MoO2F2 on Si-precovered Mo(110) (10.7 Si/nm²), A = 1.12 nm² by rev-vdW-DF2 (remark: this method missed its lab check on clean surfaces; the surface itself rearranges; an adsorbed state may be short-lived) => adsorption energy (negative if bound) -2.18 eV
monoclinic HfO2, pair made of a W atom occupying a Hf lattice site and a Ca atom occupying a Hf lattice site, in the q = 0 charge state by r2SCAN meta-GGA (remark: such values missed their lab check) => initial-state O 1s binding-energy shift from the perfect crystal (one atom 3.1 Å from the defect's centre) 0.26 eV, initial-state O 1s binding-energy shift from the perfect crystal (one atom 3.2 Å from the defect's centre) -0.35 eV, initial-state O 1s binding-energy shift from the perfect crystal (one atom 3.3 Å from the defect's centre) 0.54 eV, initial-state O 1s binding-energy shift from the perfect crystal (one atom 3.5 Å from the defect's centre) -0.49 eV, initial-state O 1s binding-energy shift from the perfect crystal (one atom 3.7 Å from the defect's centre) 0.52 eV, initial-state O 1s binding-energy shift from the perfect crystal (one atom 4.0 Å from the defect's centre) -0.49 eV
gaseous SOCl2, name: thionyl chloride by binary-encounter-Bethe (BEB) theory on Hartree-Fock orbitals with an ωB97M-V threshold (remark: this method missed its lab check) => peak total electron-impact ionization cross section 9.73 Å²
a-In-Ga-O (cation ratio In:Ga = 2:1), O atom (bonded to 2 In and 2 Ga; 3.39 Å from the defect) at an O vacancy holding one H (charge +1; as H on metal; the missing O was bonded to 2 In and 1 Ga; nearest metals Ga at 1.9 Å, In at 2.3 Å, In at 2.6 Å, In at 3.2 Å and In at 3.4 Å) by r2SCAN meta-GGA (remark: such values missed their lab check; a learned potential made the glass) => quadrupole coupling C_Q of ¹⁷O 2.44 MHz, field-gradient asymmetry η 0.77
H2O2* → OOH* + H* on Rh(111) at a MeCp precoverage of 1.9 nm⁻², A = 1.57 nm² by optB88-vdW//rev-vdW-DF2 (remark: not checked against measurements; an adsorbed state may be short-lived) => reaction energy (each species adsorbed separately) -0.33 eV
layered hexagonal (held flat) ZnS with Mg on 16.7% of the cation sites, stress-free, one quasi-random Zn40Mg8S48 cell by DFT-LDA (remark: not checked against measurements) => lattice constant a 3.961 Å, lattice constant c 5.532 Å
gaseous Nb(iPr)F4, name: tetrafluoro(isopropyl)niobium by binary-encounter-Bethe (BEB) theory on G0W0 levels//ωB97X-D3(BJ) (remark: not checked against measurements) => electron-impact ionization rate coefficient (Maxwellian electrons, kT = 2 eV) 1.5e-16 m³/s, electron-impact ionization rate coefficient (Maxwellian electrons, kT = 3 eV) 1.6e-15 m³/s, electron-impact ionization rate coefficient (Maxwellian electrons, kT = 5 eV) 1.4e-14 m³/s, electron-impact ionization rate coefficient (Maxwellian electrons, kT = 10 eV) 9e-14 m³/s
N2O* → NO* + N* on Ru(0001) with 1.3 2,3-dimethylbutadiene molecules per nm² preadsorbed, 1.59 nm² cell, dmbd: 2,3-dimethylbutadiene by RPBE//rev-vdW-DF2 (remark: not checked against measurements) => reaction energy (each species adsorbed separately) -2.24 eV
Co in Fm-3m, step along [011] on the (100) surface, unreconstructed, one layer high, from the vicinal (7 -1 1) surface with terraces 8.6 Å wide by LDA on rescaled PBEsol geometries (remark: the same calculation in r2SCAN+rVV10 missed its lab check) => step formation energy per period 215 meV, step formation energy per length 88.7 meV/Å
Al on Si's site near the interface of Si3N4 on the polar faces of Al0.25Ga0.75N, 2.6 Å into the amorphous Si3N4 from interface 1, the metal face, (0001), of Al0.25Ga0.75N against Si3N4, at a site bonded to 4 N by HSE06 hybrid DFT (remark: one site in one model; involves a charge at which the stack's own anions bond to each other; the defect moves or rebonds away from this site; not converged with the cell's size; this method missed its lab check) => transition level above valence band of Al0.25Ga0.75N (+2/+1) 1.07 eV, transition level below conduction band of Al0.25Ga0.75N (+2/+1) 2.65 eV, transition level above valence band of amorphous Si3N4 (+2/+1) 0.44 eV, transition level below conduction band of amorphous Si3N4 (+2/+1) 4.01 eV, transition level above valence band of Al0.25Ga0.75N (+1/-1) 1.15 eV, transition level below conduction band of Al0.25Ga0.75N (+1/-1) 2.57 eV
single O atom adsorbed on Pd(100) by r²SCAN+rVV10 (remark: not checked against measurements; the slab's magnetism may be an artefact) => adsorption energy from the free atom (negative if bound) -4.193 eV
a-In-Zn-O (cation ratio In:Zn = 1:5), O atom (neighbours Zn at 1.93 Å (which has 3 O), Zn at 1.94 Å (4 O), Zn at 2.01 Å (4 O), Zn at 2.13 Å (4 O); 1.95 Å from the defect) at an O vacancy (charge +2; the missing O was bonded to 4 Zn; nearest metals Zn at 2.1 Å, Zn at 2.4 Å, Zn at 2.5 Å, Zn at 3.1 Å and Zn at 3.2 Å) by r²SCAN ΔSCF (remark: not checked against measurements; a learned potential made the glass; includes a lasting rearrangement of the glass; without the cell's charged background, about 0.2 eV higher per unit of positive charge) => core-level O 1s binding-energy shift (relative to its element's mean in the defect-free film) 0.87 eV